DFT results

formula & system & theory & remark & bare-surface work function Φ0 [eV] \\
\hline
clean aluminum (111) surface & ordered monolayer of the thiol C4H10S (R-SH → RS* + ½ H2, R = butyl), coverage 4.84 molecules nm⁻², 1 per surface cell & BEEF-vdW on rev-vdW-DF2 geometries & not checked against measurements & 4.32 \\
clean copper (110) surface & ordered monolayer of the carboxylic acid C7H6O2 (R-COOH → RCOO* + ½ H2, R = phenyl), coverage 3.19 molecules nm⁻², 2 per surface cell & rev-vdW-DF2 & not checked against measurements & 4.73 \\